DFT results

ordered CuIn₀.₅Al₀.₅Te₂ (space group I4̄, No. 82), uniaxial strain ε = +1.2% along [110]; PET-OMAD-S (machine-learned potential); E_strain 0.693 meV per atom; uniaxial stress (+ tensile, − compressive) 0.676 GPa
Ta₂W₃C₂N₃ (space group P3m1, No. 156), +1% equibiaxial strain in (0001); PET-OMAD-S (machine-learned potential); E_strain 4.423 meV per atom; mean in-plane normal stress in the tension-positive convention 6.700 GPa
Bi₂Se (space group P3̄m1, No. 164), (101̄0)-plane biaxial strain: +3%, cell clamped out of plane; GFN1-xTB (tight binding) (remark: doubtful: the cells may differ in a second way, such as a distortion that only some of them made, so their differences needn't come from the stated change); E_strain -2.755 meV per atom; mean in-plane normal stress in the tension-positive convention 2.005 GPa
WMo₂ (space group Fmmm, No. 69), uniaxial strain ε = +1% along [001]; EAM (force field); E_strain 1.692 meV per atom; uniaxial stress (+ tensile, − compressive) 3.443 GPa
AgIn (space group P6̄m2, No. 187), uniaxial strain ε = -2% along [112̄0]; SevenNet-0 (machine-learned potential); E_strain 0.088 meV per atom; uniaxial stress (+ tensile, − compressive) -0.070 GPa
Si₂CGe (space group Pm, No. 6), -0.75% equibiaxial strain in (001); PET-MAD-S 1.6 (machine-learned potential); E_strain 1.573 meV per atom; mean in-plane normal stress in the tension-positive convention -2.249 GPa
AlTaO₄ (space group Pbcn, No. 60), +2% [010] uniaxial strain, lateral dimensions fixed; DFT (PBEsol); E_strain 4.717 meV per atom; uniaxial stress (+ tensile, − compressive) 7.917 GPa
Mo4S4SeTe3 (space group Cm), -1.6% biaxial strain in the (100) plane; SevenNet-l3i5+D3(BJ) (machine-learned potential); E_strain 5.962 meV per atom; mean in-plane normal stress in the tension-positive convention -3.036 GPa